{"compound": "orthorhombic PrIr₂B₂", "space_group": "Fddd", "method": "r2SCAN", "elastic constant (C44) [GPa]": 48.0, "elastic constant (C55) [GPa]": 105, "elastic constant (C66) [GPa]": 64.1}
{"compound": "orthorhombic YMgPt", "space_group": "Pnma", "method": "r2SCAN", "elastic constant (C11) [GPa]": 137, "elastic constant (C12) [GPa]": 79.9, "elastic constant (C13) [GPa]": 55.7, "elastic constant (C22) [GPa]": 117, "elastic constant (C23) [GPa]": 80.2, "elastic constant (C33) [GPa]": 131}